At the DFT (r2SCAN) level, PdPtGeSi in Pmc21 (1 + 1 superlattice) shows a density of 10.66 g/cm³, a mean distance to the nearest neighbour of 2.439 Å, a lattice constant a of 3.599 Å, a lattice constant b of 6.126 Å, a lattice constant c of 5.685 Å and a mean distance from Pd to its 6 nearest neighbours of 2.554 Å. According to DFT (PBEsol), AlGaSb2 in No. 156 has a density of 4.880 g/cm³, a mean distance to the nearest neighbour of 2.655 Å, a lattice constant a of 4.328 Å, a lattice constant c of 7.135 Å and a mean distance from Sb to its 4 nearest neighbours of 2.659 Å. At the DFT (PBE) level, Pd2SrAsP in No. 107 shows a density of 7.045 g/cm³, a mean distance to the nearest neighbour of 2.622 Å, a lattice constant a of 4.346 Å, a lattice constant c of 10.14 Å and a mean distance from P to its 5 nearest neighbours of 2.465 Å. According to DFT (PBE), AlGaIn2Sb4 in No. 6 has a density of 5.078 g/cm³, a mean distance to the nearest neighbour of 2.745 Å, a lattice constant a of 7.478 Å, a lattice constant b of 4.538 Å, a lattice constant c of 7.838 Å and a β of the conventional cell of 90.00 °. At the DFT (PBE) level, zinc-blende GaSb shows a density of 5.297 g/cm³, a mean distance to the nearest neighbour of 2.691 Å, a lattice constant a of 6.216 Å and a mean distance from Ga to its 4 nearest neighbours of 2.691 Å. In experiments on GaSb (F-43m), the density is 5.65 g/cm³ (sphalerite, X-ray density) and a = 6.09 Å (single crystal, 300 K). At the DFT (PBEsol) level, ZnMgHg2S4 in No. 156 ((2,2) superlattice) shows a density of 5.560 g/cm³, a mean distance to the nearest neighbour of 2.428 Å, a lattice constant a of 4.019 Å, a lattice constant c of 26.44 Å, a mean distance from Zn to its 4 nearest neighbours of 2.388 Å and a mean distance from Mg to its 4 nearest neighbours of 2.443 Å. According to DFT (PBEsol), ZrTi in P-3m1 (4 + 4 superlattice) has a density of 5.927 g/cm³, a mean distance to the nearest neighbour of 2.915 Å, a lattice constant a of 3.035 Å, a lattice constant c of 19.54 Å, a mean distance from Zr to its 12 nearest neighbours of 3.093 Å and a mean distance from Ti to its 12 nearest neighbours of 2.950 Å. According to DFT (PBE), NbTaCN in No. 156 ((4,4) superlattice) has a density of 11.05 g/cm³, a mean distance to the nearest neighbour of 2.235 Å, a lattice constant a of 3.006 Å, a lattice constant c of 23.03 Å, a mean distance from N to its 6 nearest neighbours of 2.256 Å and a mean distance from C to its 6 nearest neighbours of 2.253 Å. According to DFT (PBEsol), AlInPSb in No. 156 has a density of 4.493 g/cm³, a mean distance to the nearest neighbour of 2.492 Å, a lattice constant a of 4.247 Å, a lattice constant c of 6.968 Å and a mean distance from P to its nearest neighbour of 2.374 Å. At the DFT (r2SCAN) level, Hg2CdZnMg2Te6 in No. 25 ((1,1) superlattice) shows a density of 5.726 g/cm³, a mean distance to the nearest neighbour of 2.778 Å, a lattice constant a of 4.567 Å, a lattice constant b of 4.575 Å, a lattice constant c of 19.34 Å and a mean distance from Cd to its 4 nearest neighbours of 2.833 Å. According to DFT (PBEsol), Ta2Co in No. 225 has a density of 13.82 g/cm³, a mean distance to the nearest neighbour of 2.541 Å, a lattice constant a of 5.869 Å and a mean distance from Co to its 8 nearest neighbours of 2.541 Å. According to DFT (PBEsol), Ba2F2IBr in No. 11 ((2,2) superlattice) has a density of 5.438 g/cm³, a mean distance to the nearest neighbour of 2.901 Å, a lattice constant a of 7.656 Å, a lattice constant b of 4.544 Å, a lattice constant c of 9.118 Å and a β of the conventional cell of 90.40 °. According to DFT (r2SCAN), AlLu2LaO6 in No. 146 has a density of 7.731 g/cm³, a mean distance to the nearest neighbour of 2.049 Å, a lattice constant a of 5.560 Å, a lattice constant c of 14.73 Å and a mean distance from Lu to its 6 nearest neighbours of 2.230 Å. According to DFT (PBE), SnIn3PdCuAu2 in No. 6 ((2,2) superlattice) has a density of 10.37 g/cm³, a mean distance to the nearest neighbour of 2.760 Å, a lattice constant a of 8.643 Å, a lattice constant b of 3.661 Å, a lattice constant c of 10.39 Å and a β of the conventional cell of 90.17 °. At the DFT (PBE) level, Mn3Cu3Sn2 in P-6m2 (1 + 1 superlattice) shows a density of 8.391 g/cm³, a mean distance to the nearest neighbour of 2.639 Å, a lattice constant a of 5.499 Å, a lattice constant c of 4.480 Å, a mean distance from Mn to its 12 nearest neighbours of 2.737 Å and a mean distance from Cu to its 12 nearest neighbours of 2.744 Å. According to DFT (PBE), Ni2YLaC4 in No. 25 ((1,1) superlattice) has a density of 6.198 g/cm³, a mean distance to the nearest neighbour of 1.856 Å, a lattice constant a of 3.806 Å, a lattice constant b of 4.547 Å, a lattice constant c of 6.088 Å and a mean distance from La to its 14 nearest neighbours of 2.887 Å.